compound  space group  method  remark  E_onset (direct absorption, α = 1/μm) [eV]  calculated absorption edge offset above E_g [eV]  E_onset (direct absorption, α = 10/μm) [eV]  direct absorption coefficient at 589 nm [per μm]  maximum theoretical PV efficiency for a 0.5-micrometer-thick absorber (direct absorption only) [%]
CsYbCoO3  Cmcm  r²SCAN+U shifted to the HSE06 gap  -  3.64  0.12  3.81  0.00  0.8
Rb3PrNd2S6  C2/m  r²SCAN+rVV10 shifted to the HSE06 gap  4f levels left out  3.56  0.44  3.67  0.00  0.9
Nd(SH)2Cl  P21/m  r²SCAN shifted to the HSE06 gap  4f levels left out  4.35  0.76  4.94  0.00  0.0
Ca2LuTaO6  P21/c  r²SCAN shifted to the HSE06 gap  -  5.80  0.12  5.96  0.00  0.0
Sr2ScUO6  P21/c  r²SCAN+U shifted to the HSE06 gap  -  5.54  1.64  5.68  0.00  0.0
Li3Tl3CdBr8  R-3m  r²SCAN+rVV10 shifted to the HSE06 gap  -  3.98  1.25  4.28  0.00  0.1
NaCa2NpO6  R3  r²SCAN shifted to the HSE06 gap  -  3.30  0.02  4.34  0.00  1.6
Sc2TiO5  Cmc21  r²SCAN shifted to the HSE06 gap  -  5.04  0.06  5.42  0.00  0.0